First-principles data

OH-terminated α-cristobalite SiO₂(101) bearing 4.9 single Si–OH groups per square nanometer, N atom (in C6H18HfMgN3O; bonded to 2 C, Hf and Mg) of the adsorbed product of the step Mg-O-H* + Hf(NMe2)4 → Mg-O-Hf(NMe2)3* + HNMe2 (earlier: MgCp2 binds at O-H and loses Cp as CpH, then H2O replaces the grafted group's Cp with OH, releasing CpH), adsorbate coverage of 0.61 per nm² | HSE06 ΔSCF on r2SCAN+rVV10 geometries (remark: not checked against measurements; the product may have lower forms) | shift of the nitrogen 1s binding energy from that of nitrogen bonded to 2 C and one Hf in tetrakis(dimethylamino)hafnium vapour 1.03 eV